| Compound | Space group | Case | Functional | Remark | Result |
|---|---|---|---|---|---|
| Ni4CuAl5 | P4/mmm | - | BEEF-vdW | - | density of states N(E) averaged over approximately E_F ± 0.2 eV 0.366 states/eV per atom |
| Sr₃MgIn₂ | P4/mmm | (110)-oriented surface, film thickness 8.6 Å | HSE06 hybrid DFT | - | density of states N(E) averaged over approximately E_F ± 0.2 eV 0.819 states/eV per atom |
| VSnSSe3 | Pm | sheet, 1 layer | r²SCAN+D3(BJ) | - | density of states N(E) averaged over approximately E_F ± 0.2 eV 0.342 states/eV per atom; spin polarization near E_F 57.13 %; largest local magnetic moment (spin contribution) 1.295 μB |
| RuIr₂Co₂ | - | film, in (0001) orientation,, ~10 Å thick, indexed on the ordered crystal's axes, outermost Ir replaced by Cu | DFT (PBEsol) | - | density of states N(E) averaged over approximately E_F ± 0.2 eV 1.091 states/eV per atom; spin polarization near E_F -37.12 %; largest local magnetic moment (spin contribution) 1.172 μB |
| YPd2Si | P63/mmc | - | HSE06 hybrid DFT | - | density of states N(E) averaged over approximately E_F ± 0.2 eV 0.360 states/eV per atom |
| V₂MoCr | P4/mmm | (110)-oriented surface, film thickness 8.4 Å | r²SCAN+rVV10 | - | density of states N(E) averaged over approximately E_F ± 0.2 eV 0.975 states/eV per atom |
| SrIr₂Si₂ | - | film, in (100) orientation,, ~8 Å thick, indexed on the ordered crystal's axes, outermost Ir replaced by Ni | r2SCAN meta-GGA | - | density of states N(E) averaged over approximately E_F ± 0.2 eV 0.624 states/eV per atom |
| YIr₂P₂ | - | film, in (100) orientation,, ~8 Å thick, indexed on the ordered crystal's axes, outermost Ir replaced by Pt | HISS | - | density of states N(E) averaged over approximately E_F ± 0.2 eV 0.427 states/eV per atom |
| ScNiAl₂ | - | film, in (001) orientation,, ~13 Å thick | SCAN+rVV10 | doubtful: the average over energy may be far from the value at the Fermi level itself, and can even change the other way | density of states N(E) averaged over approximately E_F ± 0.2 eV 0.507 states/eV per atom |
| Fe₅Co₃ | I4/mmm | (100)-oriented surface, film thickness 7.9 Å | DFT (PBEsol) | - | density of states N(E) averaged over approximately E_F ± 0.2 eV 0.764 states/eV per atom; spin polarization near E_F -52.88 %; largest local magnetic moment (spin contribution) 2.842 μB |
| La₂YNi | P4mm | (110)-oriented surface, film thickness 4.9 Å | HSE06 hybrid DFT | doubtful | density of states N(E) averaged over approximately E_F ± 0.2 eV 0.832 states/eV per atom |
| Mg₆ZnIn₂ | P6̄2m | (101̄0)-oriented surface, film thickness 14.0 Å | HSE06 hybrid DFT | - | density of states N(E) averaged over approximately E_F ± 0.2 eV 0.368 states/eV per atom |
| Au6Ag5Ge | C2/m | (010) surface, 4.3 Å film | r2SCAN meta-GGA | - | density of states N(E) averaged over approximately E_F ± 0.2 eV 0.377 states/eV per atom |
| RuPtNi₂ | P4/mmm | (110)-oriented surface, film thickness 9.3 Å | r2SCAN meta-GGA | - | density of states N(E) averaged over approximately E_F ± 0.2 eV 1.202 states/eV per atom |
| Ti3Co2Al3 | P-62m | (10-10) surface, 5.8 Å film | TM | - | density of states N(E) averaged over approximately E_F ± 0.2 eV 0.986 states/eV per atom |
| WPd₄ | I4/m | (001)-oriented surface, film thickness 5.7 Å | DFT-LDA | - | density of states N(E) averaged over approximately E_F ± 0.2 eV 0.932 states/eV per atom |
| Sc₂Mo₂C₃ | C2/m | (001)-oriented surface, film thickness 10.3 Å | TASK | - | density of states N(E) averaged over approximately E_F ± 0.2 eV 0.503 states/eV per atom |
| FeCo4Al3 | P4/mmm | - | HSE06 hybrid DFT | - | density of states N(E) averaged over approximately E_F ± 0.2 eV 0.147 states/eV per atom; spin polarization near E_F 35.55 %; largest local magnetic moment (spin contribution) 3.229 μB |
| TiCoNi₂Al₂ | Cmmm | - | r2SCAN meta-GGA | - | density of states N(E) averaged over approximately E_F ± 0.2 eV 0.517 states/eV per atom |
| SrRhZn | - | film, in (100) orientation,, ~9 Å thick, indexed on the ordered crystal's axes, outermost Rh replaced by Ru | rVV10 | - | density of states N(E) averaged over approximately E_F ± 0.2 eV 0.699 states/eV per atom; spin polarization near E_F 0.81 %; largest local magnetic moment (spin contribution) 0.560 μB |
| Mn2AlO6 | P-31m | (10-10) surface, 4.1 Å film | r2SCAN meta-GGA | - | density of states N(E) averaged over approximately E_F ± 0.2 eV 0.373 states/eV per atom; spin polarization near E_F 100 %; largest local magnetic moment (spin contribution) 2.561 μB |
| ZrTiPdIn | P4mm | (110)-oriented surface, film thickness 10.6 Å | HSEsol | - | density of states N(E) averaged over approximately E_F ± 0.2 eV 0.561 states/eV per atom |
| Ni₃In₄ | C2/m | (001)-oriented surface, film thickness 4.9 Å | DFT (PBEsol) | doubtful: the average over energy may be far from the value at the Fermi level itself, and can even change the other way | density of states N(E) averaged over approximately E_F ± 0.2 eV 0.598 states/eV per atom |
| HfZrCoAs | P2₁/m | (001)-oriented surface, film thickness 14.0 Å | DFT (PBEsol) | - | density of states N(E) averaged over approximately E_F ± 0.2 eV 0.948 states/eV per atom |
| MgPt5Pd2 | I4/mmm | (100) surface, 7.8 Å film | HSE12 | doubtful: the k-mesh, or the interpolation on it, may be too coarse | density of states N(E) averaged over approximately E_F ± 0.2 eV 0.373 states/eV per atom |
| CrIrAl2 | Fm-3m | (110) surface, 8.5 Å film | HSE06 hybrid DFT | - | density of states N(E) averaged over approximately E_F ± 0.2 eV 0.263 states/eV per atom; spin polarization near E_F -12.11 %; largest local magnetic moment (spin contribution) 3.662 μB |
| Y6P5As | C2/m | (010) surface, 11.9 Å film | HSEsol | - | density of states N(E) averaged over approximately E_F ± 0.2 eV 0.058 states/eV per atom |
| IrRhZnSn | - | (110) film, about 9 Å thick, with Co for the outermost Ir | r2SCAN meta-GGA | - | density of states N(E) averaged over approximately E_F ± 0.2 eV 0.384 states/eV per atom; spin polarization near E_F -19.05 %; largest local magnetic moment (spin contribution) 1.681 μB |
| BaCuSi | P6̄m2 | (112̄0)-oriented surface, film thickness 10.3 Å | TM | - | density of states N(E) averaged over approximately E_F ± 0.2 eV 0.754 states/eV per atom |
| MgY₃Ir₃Zn₂ | Amm2 | - | HSE12s | - | density of states N(E) averaged over approximately E_F ± 0.2 eV 0.414 states/eV per atom |
| Ba₄SbS₂ | Cmcm | (010)-oriented surface, film thickness 14.6 Å | DFT (PBEsol) | - | density of states N(E) averaged over approximately E_F ± 0.2 eV 0.641 states/eV per atom |
| ScPdAu₄ | C2/m | (010)-oriented surface, film thickness 12.9 Å | r2SCAN meta-GGA | - | density of states N(E) averaged over approximately E_F ± 0.2 eV 0.415 states/eV per atom |